W2TeI2 in Cmcm, (100) surface | r²SCAN+rVV10 | E_surf 0.12 J/m²
Mn2Ni3Ga(11-20) slab in P6_3/mmc, hexagonal | r2SCAN | E_surf 1.94 J/m²
SbF3 in Ama2, (100) surface | r²SCAN+rVV10 | E_surf 0.28 J/m²
Ag3Pb2Ge3P6(100) slab in I-43m, cubic | r2SCAN | E_surf 0.90 J/m²